Computed values

* MoSeS in P-6m2, S on Mo's site, site 1d at 1/3 2/3 0.5, in the growth that favours it most: r²SCAN+rVV10 with HSE06 band edges formation energy in the +1 charge state with the Fermi level at the valence band maximum 3.39 eV, formation energy in the 0 charge state with the Fermi level at the valence band maximum 3.68 eV, formation energy in the -1 charge state with the Fermi level at the valence band maximum 4.57 eV, formation energy in the -2 charge state with the Fermi level at the valence band maximum 5.85 eV
* CuC3NH4I in P-1, triclinic, point defect O(N), chemical potentials set by the host's decomposition products: r²SCAN+rVV10 with HSE06 band edges (remark: further charges may be stable) defect formation energy E^f for a mid-gap Fermi level 1.39 eV
* Mg4ZnO5 in C2/m, F on O's site, site 4i at 0.4 0 0.1, in the growth that favours it most: r²SCAN with HSE06 band edges (remark: further charges may be stable) formation energy in the +1 charge state with the Fermi level at the valence band maximum -2.36 eV, formation energy in the -1 charge state with the Fermi level at the valence band maximum 8.12 eV
* BaCu(CO3)F2 in Pbcm, neutral Cu vacancy, Cu-rich: r²SCAN formation energy before geometry optimization 4.69 eV, change in net magnetic moment 1 Bohr magnetons
* Ca3Ga2O6 (101) surface in I4/mmm, tetragonal, outermost layer GaO, subsurface O: r²SCAN shift of the outer Ga atoms toward the vacuum, relative to the slab midplane -0.19 angstrom, shift of the outer O atoms toward the vacuum, relative to the slab midplane 0.09 angstrom
* Ba2SrCaSe4 (10-1) surface in P2/m, monoclinic, outermost layer Se, subsurface BaSr, from the bulk band edges: r²SCAN+rVV10 ionisation energy 4.49 eV
* InAl2P3 in Cc, monoclinic, point defect Al(i): r²SCAN with HSE06 band edges (remark: further charges may be stable) zero-phonon line for hole capture in charge state +2 1.20 eV, lattice relaxation energy for hole capture by the +2 charge state 0.14 eV, E_em (radiative h⁺ capture, initial charge +2) 1.06 eV, PL FWHM (300 K, hole capture, initial charge +2) 0.20 eV
* TlMo6O17 (10-12) surface in P-3m1, trigonal, outermost layer O, subsurface O, Tl (out of TlO) and MoO: r²SCAN WF 4.35 eV